First-principles data

P-3m1 hexagonal La2O3 (10-10) film, free-standing, 4 cation layers, planes indexed in a 3.9 × 3.9 × 6.1 Å lattice, (2×1) surface mesh, loading of 2 H2O/48 Å² on each face / LDA on r2SCAN+rVV10 geometries (remark: the same calculation in r2SCAN+rVV10 missed its lab check; the bare film is only metastable) / energy change from the bare film (per H2O taken up, negative if favorable): -2.363 eV
t-HfO2 (101) slab in vacuum (P42/nmc, 3 cation layers), indices w.r.t. 3.6×3.6×5.2 Å cell, O swapped for 2 F on both sides, 4× per side per 45 Å² / LDA on r2SCAN+rVV10 geometries (remark: not checked against measurements; the bare film is only metastable; it may have no barrier to the lower form; only metastable) / energy change from the bare film (per O replaced by 2 F, taking up HF and giving off H2O, negative if favorable): -1.589 eV
t-ZrO2 (110) slab in vacuum (P42/nmc, 6 cation layers), orientation given for a 3.6 × 3.6 × 5.2 Å bulk cell, 1 × 2 nitrogen atoms replacing 1 × 3 oxygen atoms per 26 Å² cell on each face / HSE06 on r2SCAN+rVV10 geometries (remark: not checked against measurements; the bare film is only metastable; it may have no barrier to the lower form; only metastable) / energy change from the bare film (per 3 O replaced by 2 N, taking up NH3 and giving off H2O, negative if favorable): 4.395 eV / change in ionisation energy from the bare film (from the bulk band edge, mean of both faces): 0.20 eV
t-Hf0.5Zr0.5O2 (110) slab in vacuum (P42/nmc, 6 cation layers), orientation given in the axes of a 3.6 × 3.6 × 5.2 Å cell, Hf planes alternating with Zr planes, 1 HCl per surface, in-plane cell area 26 Å² / r2SCAN+rVV10 (remark: not checked against measurements; the bare film is only metastable; it may have no barrier to the lower form; only metastable) / energy change from the bare film (per HCl taken up, negative if favorable): -1.950 eV